At the r²SCAN shifted to the HSE06 gap level, KHC3O2 in P21/c shows an onset of direct absorption at 1 per μm of 2.78 eV, a calculated onset above band gap of 0.03 eV, an onset of direct absorption at 10 per μm of 2.82 eV, a direct absorption at 589 nm of 0.00 per μm and an efficiency of an ideal solar cell 0.5 μm thick by direct absorption of 5.9 %.
At the r²SCAN+rVV10 shifted to the HSE06 gap level, sodium tetrafluoroantimonate(III) in P2$_1$/c shows an onset of direct absorption at 1 per μm of 5.72 eV, a calculated onset above band gap of 0.15 eV, an onset of direct absorption at 10 per μm of 5.78 eV, a direct absorption at 589 nm of 0.00 per μm and an efficiency of an ideal solar cell 0.5 μm thick by direct absorption of 0.0 %.